Simulation summary

* orthorhombic Pt₃Ag₅ [Cmmm]: PBEsol bulk modulus K 169 GPa
* NbCo2Fe [P4/mmm]: r²SCAN (remark: not the ground state; doubtful: it relaxed to a cell whose proportions differ from the given one's by over 8%) bulk modulus K 187 GPa
* tetragonal IrCo₄Al₅ [P4/mmm]: r²SCAN bulk modulus K 208 GPa
* tetragonal YLuBi [P4/nmm]: PET-OMAD-S (machine-learned potential) bulk modulus K 57 GPa
* monoclinic Y₄GaAlN₆ [C2/m]: PET-OMat-S (machine-learned potential) bulk modulus K 158 GPa
* tetragonal HfZn [P4/nmm]: SevenNet-l3i5 (machine-learned potential) (remark: doubtful: it relaxed to a cell whose proportions differ from the given one's by over 8%) bulk modulus K 104 GPa
* orthorhombic Ba₂HfOS₃ [Immm]: SevenNet-0 (machine-learned potential) bulk modulus K 65 GPa
* Y2Pt3Pd3 [Pmmm]: SevenNet-l3i5 (machine-learned potential) bulk modulus K 147 GPa
* cubic Au₂Al₃Zn [Pn-3m]: optPBE-vdW bulk modulus K 93 GPa
* cubic Mo₁₂Al₃Ir [Fm-3]: SevenNet-0 (machine-learned potential) bulk modulus K 235 GPa
* orthorhombic Ba₃Sr₃Zn₂CdGa₃ [Imm2]: PET-OMAD-S (machine-learned potential) bulk modulus K 28 GPa
* BaSrScFeO6 [F-43m], on the lattice of BaSrScTiO6: PBEsol bulk modulus K 116 GPa
* MgCd6Se5Te2 [R3m]: PET-OMat-S (machine-learned potential) bulk modulus K 41 GPa
* ScTiNi [P-62m]: PET-OMat-S (machine-learned potential) bulk modulus K 103 GPa
* tetragonal Ti₂Fe₂Co₂AlGa [P-4m2]: PBEsol bulk modulus K 211 GPa
* BaScGeF [P4/nmm]: SevenNet-0 (machine-learned potential) bulk modulus K 57 GPa
* InAlSe2 [R-3m]: PBEsol bulk modulus K 53 GPa
* double perovskite Ba₂CdWO₆: PBEsol bulk modulus K 134 GPa
* hexagonal LaZnGe [P6₃/mmc], same cell size and shape as CaZnGe: PBEsol bulk modulus K 98 GPa
* IrSnTe4 [P2/m]: LDA bulk modulus K 67 GPa
* tetragonal Ti₅Au [P4/mmm]: PBEsol bulk modulus K 128 GPa
* rhombohedral CdAt₂ [R-3m]: rVV10 bulk modulus K 20 GPa
* AlW8 [I4/mmm]: MACE-MPA-0 (machine-learned potential) bulk modulus K 304 GPa
* cubic LiAu₂Al [Fm-3m], same cell size and shape as ZrAu₂Al: PBEsol bulk modulus K 42 GPa